DFT results

- BaMg2Ag4Si2 (P4/mmm): phonons alone in PBEsol, at 300 K electron mean free path at room temperature 11.6 nm
- LiBaSrAu (Pmmn): phonons alone in PBEsol, at 300 K electron mean free path at room temperature 5.6 nm
- Co2Rh2CuB2 (Cmmm): phonons alone in PBEsol, at 300 K electron mean free path at room temperature 4.4 nm
- Ca2YPbH4 (No. 123): phonons alone in PBEsol, at 300 K electron mean free path at room temperature 10.1 nm
- NiRhBe2 (No. 225): phonons alone in PBEsol, at 300 K electron mean free path at room temperature 25.6 nm
- LiSn (No. 123): phonons alone in PBEsol, at 300 K electron mean free path at room temperature 11.6 nm
- YCuSi (P63/mmc): phonons alone in PBEsol, at 300 K electron mean free path at room temperature 8.2 nm
- Zr2PbH (No. 140): phonons alone in PBEsol, at 300 K electron mean free path at room temperature 4.0 nm
- LuNiZnIn4 (No. 123): phonons alone in PBEsol, at 300 K electron mean free path at room temperature 13.5 nm
- Li2NiGa (No. 216): phonons alone in PBEsol, at 300 K electron mean free path at room temperature 10.3 nm
- IrGe (No. 62): phonons alone in PBEsol, at 300 K electron mean free path at room temperature 3.3 nm
- ScAl2Si2 (P-3m1): phonons alone in PBEsol, at 300 K electron mean free path at room temperature 10.9 nm
- LiCoGe (No. 129): phonons alone in PBEsol, at 300 K electron mean free path at room temperature 12.2 nm
- RbCeNi2As2 (No. 164): phonons alone in PBEsol, at 300 K electron mean free path at room temperature 9.9 nm
- strontium pernitride (No. 139): phonons alone in PBEsol, at 300 K electron mean free path at room temperature 9.3 nm
- Ti3ZnB4 (P-6m2): phonons alone in PBEsol, at 300 K electron mean free path at room temperature 7.9 nm
- Re3Pt (P63/mmc): phonons alone in PBEsol, at 300 K electron mean free path at room temperature 22.9 nm
- AuCu3-type YTl3 (No. 221): phonons alone in PBEsol, at 300 K electron mean free path at room temperature 8.0 nm
- Ti4Hg2ON (No. 164): phonons alone in PBEsol, at 300 K electron mean free path at room temperature 9.1 nm
- Hf2TcPd (No. 225): phonons alone in PBEsol, at 300 K electron mean free path at room temperature 7.2 nm
- Ba2Pt (No. 166): phonons alone in PBEsol, at 300 K electron mean free path at room temperature 17.0 nm
- Zr2BS (No. 194): phonons alone in PBEsol, at 300 K electron mean free path at room temperature 4.9 nm
- alpha-Ta2C (P-3m1): phonons alone in PBEsol, at 300 K electron mean free path at room temperature 17.9 nm
- TaBeB (P63/mmc): phonons alone in PBEsol, at 300 K electron mean free path at room temperature 41.4 nm
- MgAg4 (No. 87): phonons alone in PBEsol, at 300 K electron mean free path at room temperature 32.9 nm
- TiGePo (No. 129): phonons alone in PBEsol, at 300 K electron mean free path at room temperature 12.7 nm
- A15 V3Ir (No. 223): phonons alone in PBEsol, at 300 K electron mean free path at room temperature 5.5 nm
- Zr2N (P42/mnm): phonons alone in r²SCAN, at 300 K electron mean free path at room temperature 5.8 nm
- TaWN2 (No. 187): phonons alone in PBEsol, at 300 K electron mean free path at room temperature 3.6 nm
- titanium(III) phosphide (No. 194): phonons alone in PBEsol, at 300 K electron mean free path at room temperature 4.3 nm
- ThSnSe (No. 129): phonons alone in PBEsol, at 300 K electron mean free path at room temperature 17.4 nm
- SrNiH3 (No. 221): phonons alone in PBEsol, at 300 K electron mean free path at room temperature 32.5 nm